Simulation summary

1. Rh (Fm-3m), F on Rh's site: DFT (r2SCAN) (remark: not checked against measurements) formation energy relative to that of F's most stable site 0.00 eV
2. wurtzite Al₀.₆₇Sc₀.₃₃N containing 16.7 at.% lanthanum relative to total cations, (0001) layer under equibiaxial strain of +1%, one Al₂₄Sc₁₆La₈N₄₈ special quasi-random cell, domain-wall-free polarity inversion through the h-BN-like layered structure: r²SCAN+rVV10 (remark: this method missed its lab check; real films switch at far lower fields) intrinsic coercive field from the path's steepest slope (forward) 21.3 MV/cm, intrinsic coercive field from the path's steepest slope (backward) 21.3 MV/cm
3. amorphous 1:3:6 indium-gallium-zinc oxide, In atom (bonded to 5 O; 3.81 Å from the defect) at an O vacancy holding one H (charge -1; as H on metal; the missing O was bonded to 1 Ga and 3 Zn; nearest metals Zn at 1.4 Å, Zn at 1.4 Å, Zn at 1.6 Å, Zn at 3.4 Å and Zn at 3.4 Å): HSE06 on r²SCAN geometries (remark: such values missed their lab check, which had only other elements; a learned potential made the glass; metals trap two of the electrons, and in HSE06 such forms are almost never as stable as charge +1) quadrupole coupling C_Q of ¹¹⁵In 227 MHz
4. Ti5Si3 (P63/mcm), Mo migration by the vacancy mechanism, on Ti's site, paired with a vacancy of Ti: DFT (r2SCAN) (remark: this method missed its lab check; a lower path may be missing) activation energy of diffusion at a fixed vacancy concentration 3.14 eV
5. SrIrIn₄ (Pmma, No. 51), r²SCAN geometry, b < c < a setting: PBEsol + Boltzmann transport with a constant mean free path (remark: the same calculation in r2SCAN missed its lab check) apparent carrier density from the size of the mean Hall coefficient at 295 K 0.711 ×10²² cm⁻³, Hall mobility at 295 K per nm of mean free path 3.03 cm²/(V s)
6. NH₂/NH-terminated amorphous Si₃N₄ (4.3 NH₂/nm², 4.3 NH/nm²), reaction [C5H7O2]* + MoOF4 → F* + [C5H7O2]MoOF3 at a full inhibitor layer of acetylacetone (enol) (bound by Hacac + NH2* → C5H7O2* + NH3; 3.4 per nm²), less one molecule per cell,, supercell area 1.16 nm², p_gas = 10 Pa: transition-state theory on r²SCAN+rVV10 (remark: not checked against measurements; an unconfirmed saddle; its edge-sharing tetrahedra may be unusually reactive; one patch of a glass that a learned potential made; the slab has a lower form; with estimated vibrations) log10 of the net rate per site in s⁻¹, ignoring competing reactions (250 °C) -11.0, log10 of the net rate per site in s⁻¹, ignoring competing reactions (400 °C) -8.6, log10 of the net rate per site in s⁻¹, ignoring competing reactions (550 °C) -7.1
7. amorphous Al₂O₃ with 7.2 OH/nm², reaction [C6H6N]* + Mo(CO)6 → [C6H6N]Mo(CO)5* + CO at a full inhibitor layer of aniline (bound by aniline + OH* → C6H6N* + H2O; 4.5 per nm²), less one molecule per cell,, supercell area 1.11 nm², p_gas = 10 Pa: transition-state theory on optB88-vdW//r²SCAN+rVV10 (remark: not checked against measurements; one patch of a glass that a learned potential made; the slab has a lower form; with estimated vibrations) Arrhenius activation energy of the reaction from the adsorbed state (250 °C) 1.69 eV, log10 of the rate constant of the reaction from the adsorbed state in s⁻¹ (250 °C) -4.1, log10 of the reverse rate constant in s⁻¹ (250 °C) 6.6, log10 of the reaction probability per collision (250 °C) -15.6
8. methylated amorphous SiO2 (a model of SiOCH), with 2.8 Si-CH3 and 1.4 OH per nm², reaction Mo(CO)6 → Mo(CO)5* + CO, 1.45 nm² cell: r²SCAN+rVV10 (remark: this method missed its lab check on barriers; one patch of a glass that a learned potential made; the slab may have a lower form) activation barrier (from the adsorbed state) 1.38 eV, transition-state energy (relative to the separated reactants) 0.78 eV
9. gas-phase reaction Mg(OtBu)2 → Mg(OtBu) + OtBu: r²SCAN-D4//PBE0-D3(BJ) (remark: not checked against measurements) bond dissociation enthalpy at 298 K 371.2 kJ/mol
10. single interstitial Co atom in a-Si₂N₂O, energetically preferred site of each cell, arithmetic mean over cells: PBEsol on r²SCAN geometries (remark: not checked against measurements; a learned potential made the glass; the guest binds to a flaw of the glass in some cells; this method may prefer other sites) transition level above valence band (+1/0) 1.16 eV, transition level above valence band (0/-1) 2.13 eV
11. polar orthorhombic (Pca21) ZrO2 with Al on 3.12% of the cation sites and Ta on 3.12% of the cation sites, stress-free, one quasi-random Zr30AlTaO64 cell: DFT (LDA) (remark: not checked against measurements) Hill bulk modulus 218 GPa, Hill shear modulus 107 GPa
12. TiCl₄ adsorbed on the bare (0001) facet of Ru, associative (non-dissociative) adsorption at 0.99 nm⁻²: vdW-DF2 shortest bond from adsorbate Ti to surface Ru 2.25 Å